Calculated properties

Calculations on Ni7Cu in Fm-3m (double counting: fixed, bands: pbesol, kelvin: 600) with PBEsol+DMFT at 600 K with a fixed double counting yield a magnetic-ion PDOS normalized to the total DOS at the poorer DMFT gap edge (0 when the gap is absent or determined by a wide band) of 0.00 %.

With PBEsol+DMFT at 600 K with a fixed double counting, we obtain for the cobalt silicide Co3Si in Fm-3m, #225 (double counting: fixed, bands: pbesol, kelvin: 600) a magnetic-ion PDOS normalized to the total DOS at the poorer DMFT gap edge (0 when the gap is absent or determined by a wide band) of 0.00 % and a DMFT average long-lived local moment per Co atom of 0.76 μB.

Calculations on the iron antimonide Fe3Sb in P6_3/mmc, #194 (double counting: fixed, kelvin: 600) with r²SCAN+DMFT at 600 K with a fixed double counting yield a magnetic-ion PDOS normalized to the total DOS at the poorer DMFT gap edge (0 when the gap is absent or determined by a wide band) of 0.00 %.

Calculations on the vanadium aluminum carbide VAl3C3 in R3m, #160 (double counting: fixed, bands: r2scan, kelvin: 600) with r²SCAN+DMFT at 600 K with a fixed double counting yield a magnetic-ion PDOS normalized to the total DOS at the poorer DMFT gap edge (0 when the gap is absent or determined by a wide band) of 0.00 %.

With PBEsol+DMFT at 600 K with a fixed double counting, we obtain for Cr3GeC in Cmcm, #63 (double counting: fixed, bands: pbesol, kelvin: 600) a magnetic-ion PDOS normalized to the total DOS at the poorer DMFT gap edge (0 when the gap is absent or determined by a wide band) of 0.00 %.

With r²SCAN+DMFT at 600 K with a fixed double counting, we obtain for the cobalt niobium telluride CoNbTe2 in P2_1/c, #14 (double counting: fixed, bands: r2scan, kelvin: 600) a magnetic-ion PDOS normalized to the total DOS at the poorer DMFT gap edge (0 when the gap is absent or determined by a wide band) of 0.00 %.

Calculations on the lanthanum iron nickel silicide La2FeNiSi2 in Pccm, #49 (double counting: fixed, kelvin: 600) with PBEsol+DMFT at 600 K with a fixed double counting yield a magnetic-ion PDOS normalized to the total DOS at the poorer DMFT gap edge (0 when the gap is absent or determined by a wide band) of 0.00 %.

With PBEsol+DMFT at 600 K with a fixed double counting, we obtain for MnNiAs in F-43m (double counting: fixed, kelvin: 600) a magnetic-ion PDOS normalized to the total DOS at the poorer DMFT gap edge (0 when the gap is absent or determined by a wide band) of 0.00 %.

Calculations on the titanium chromium carbide Ti3CrC4 in Cmmm, #65 (double counting: fixed, bands: pbesol, kelvin: 600) with PBEsol+DMFT at 600 K with a fixed double counting yield a magnetic-ion PDOS normalized to the total DOS at the poorer DMFT gap edge (0 when the gap is absent or determined by a wide band) of 0.00 %.

Calculations on the Fe-Co-Al compound Fe3CoAl4 in I4/mmm, #139 (double counting: fixed, bands: r2scan, kelvin: 600) with r²SCAN+DMFT at 600 K with a fixed double counting yield a magnetic-ion PDOS normalized to the total DOS at the poorer DMFT gap edge (0 when the gap is absent or determined by a wide band) of 0.00 %.

Calculations on the Fe-Co-Al compound Fe5Co2Al7 in P2/m, #10 (double counting: fixed, bands: r2scan, kelvin: 600) with r²SCAN+DMFT at 600 K with a fixed double counting yield a magnetic-ion PDOS normalized to the total DOS at the poorer DMFT gap edge (0 when the gap is absent or determined by a wide band) of 0.00 %.

Calculations on the Ti-Cr-Ir compound TiCrIr2 in I4/mmm, #139 (double counting: fixed, bands: r2scan, kelvin: 600) with r²SCAN+DMFT at 600 K with a fixed double counting yield a magnetic-ion PDOS normalized to the total DOS at the poorer DMFT gap edge (0 when the gap is absent or determined by a wide band) of 0.00 %.

Calculations on Fe3PdSb4 in P63/mmc (double counting: fixed, kelvin: 600) with PBEsol+DMFT at 600 K with a fixed double counting yield a magnetic-ion PDOS normalized to the total DOS at the poorer DMFT gap edge (0 when the gap is absent or determined by a wide band) of 0.00 %.

Calculations on the iron osmium oxide FeOsO4 in P2_12_12, #18 (double counting: following, kelvin: 600) with PBEsol+DMFT at 600 K yield a magnetic-ion PDOS normalized to the total DOS at the poorer DMFT gap edge (0 when the gap is absent or determined by a wide band) of 0.00 %.

With r²SCAN+DMFT at 600 K with a fixed double counting, we obtain for CaLa2Fe3Ru3Ge6 in I-4m2 (double counting: fixed, bands: r2scan, kelvin: 600) a magnetic-ion PDOS normalized to the total DOS at the poorer DMFT gap edge (0 when the gap is absent or determined by a wide band) of 0.00 %.

Calculations on the lithium niobium oxide Li2NbO3 in Immm, #71 with PBEsol+DMFT at 600 K yield a magnetic-ion PDOS normalized to the total DOS at the poorer DMFT gap edge (0 when the gap is absent or determined by a wide band) of 0.00 %.

Calculations on VMn2 in P-3m1 (double counting: fixed, bands: pbesol, kelvin: 600) with PBEsol+DMFT at 600 K with a fixed double counting yield a magnetic-ion PDOS normalized to the total DOS at the poorer DMFT gap edge (0 when the gap is absent or determined by a wide band) of 0.00 % and a DMFT average long-lived local moment per Mn atom of 1.70 μB.

With r²SCAN+DMFT at 600 K with a fixed double counting, we obtain for NbCrMnGaC2 in P-6m2, #187 (double counting: fixed, bands: r2scan, kelvin: 600) a magnetic-ion PDOS normalized to the total DOS at the poorer DMFT gap edge (0 when the gap is absent or determined by a wide band) of 0.00 %.

Calculations on the manganese iron aluminum boride Mn5FeAl3B6 in Amm2, #38 (double counting: fixed, bands: r2scan, kelvin: 600) with r²SCAN+DMFT at 600 K with a fixed double counting yield a magnetic-ion PDOS normalized to the total DOS at the poorer DMFT gap edge (0 when the gap is absent or determined by a wide band) of 0.00 %.

With PBEsol+DMFT at 600 K, we obtain for Na3RuO4 in P2/c (double counting: following, bands: pbesol, kelvin: 600) a magnetic-ion PDOS normalized to the total DOS at the poorer DMFT gap edge (0 when the gap is absent or determined by a wide band) of 52 %.

Calculations on Mo3Mn in P4/mmm (double counting: fixed, bands: r2scan, kelvin: 600) with r²SCAN+DMFT at 600 K with a fixed double counting yield a magnetic-ion PDOS normalized to the total DOS at the poorer DMFT gap edge (0 when the gap is absent or determined by a wide band) of 0.00 %.

Calculations on the iron niobium telluride FeNb4Te4 in Ibam, #72 (double counting: fixed, bands: r2scan, kelvin: 600) with r²SCAN+DMFT at 600 K with a fixed double counting yield a magnetic-ion PDOS normalized to the total DOS at the poorer DMFT gap edge (0 when the gap is absent or determined by a wide band) of 0.00 %.

With PBEsol+DMFT at 600 K, we obtain for the magnesium vanadium sulfide Mg2V3S5 in C2/c, #15 (double counting: following, bands: pbesol, kelvin: 600) a magnetic-ion PDOS normalized to the total DOS at the poorer DMFT gap edge (0 when the gap is absent or determined by a wide band) of 84 %.

With PBEsol+DMFT at 600 K with a fixed double counting, we obtain for the Zr-Mn-Ru compound Zr2MnRu in Fm-3m, #225 (double counting: fixed, bands: pbesol, kelvin: 600) a magnetic-ion PDOS normalized to the total DOS at the poorer DMFT gap edge (0 when the gap is absent or determined by a wide band) of 0.00 %.